r²SCAN run on Ni7Pd (Fm-3m) finished: net moment = 0.70 μB/atom